First-principles data

When Mg<sub>4</sub>ZnSe<sub>5</sub> (R3m) (+3% [1-100] uniaxial strain, lateral dimensions fixed) is calculated with HSE, the theoretical bandgap is 2.8 eV.
We ran GGA-PBEsol on Nb<sub>6</sub>V (C2/m) and found that its theoretical bandgap is 0.0 eV.
We ran HISS on ZrPt<sub>3</sub>Si<sub>2</sub> (P6/mmm) (with the lattice vectors of ZrCo<sub>3</sub>Si<sub>2</sub>) and found that its theoretical bandgap is 0.0 eV.
When RbHS (R3m) (pressure: 3 GPa) is calculated with r²SCAN, the theoretical bandgap is 3.9 eV.
We ran HSE on AlGa<sub>2</sub>NAs<sub>2</sub> (Imm2) (+0.75% axial strain in the [100] direction) and found that its theoretical bandgap is 0.5 eV.
We ran HSE on KBrCl<sub>2</sub> (P6<sub>3</sub>/mmc) and found that its theoretical bandgap is 3.7 eV.
We ran LDA on zinc blende BeO ((110) biaxial strain, ε = +1%) and found that its theoretical bandgap is 6.6 eV. When unstrained BeO (P63mc) is measured, the band gap is 10.6 eV.
When Pt<sub>8</sub>SnGe (C2/m) is calculated with rVV10, the theoretical bandgap is 0.0 eV.
We ran r²SCAN on CaLaPt<sub>4</sub> (Immm) and found that its theoretical bandgap is 0.0 eV.
When Cd<sub>2</sub>Sn<sub>2</sub>SSe<sub>2</sub>Te (Pmm2) (with the lattice vectors of Sn<sub>2</sub>Pb<sub>2</sub>SSe<sub>2</sub>Te) is calculated with HSE, the theoretical bandgap is 0.0 eV.
We ran HSEsol on LiCa<sub>2</sub>NSe (P4/mmm) and found that its theoretical bandgap is 1.8 eV.
We ran SCAN on In<sub>4</sub>N<sub>3</sub>Sb (Pmm2) and found that its theoretical bandgap is 0.0 eV.